First-principles data

α-PdBi₂ (space group C2/m), starting from the P1̄ structure by r2SCAN+D3(BJ) -> shortest distance from Pd to another atom 2.845 Å